DFT results

At the r²SCAN level, the H_{i} defect in Ni2HfSi2 (No. 139) shows a H–host binding energy for a single guest atom of -0.75 eV, a change in cell volume induced by one extra hydrogen atom of 2.3 Å3 and a change in the cell's net magnetic moment due to a single hydrogen interstitial of 0.00 Bohr magnetons.
At the LDA against the same mixture level, CoWP (No. 62) (compare: mixture) shows a ΔE_LDA vs. competing-phase mixture of -60 meV/atom.
At the PBEsol level, In2O3: In2O3 with 2 Ga, 1 O and 1 Si added, and 3 In removed, in charge state −1, structure f582bc shows an energy relative to the starting structure of -0.37 eV.
At the PBE level, AuThSi (No. 187) shows a total magnetic moment per atom of 0.00 Bohr magnetons per atom.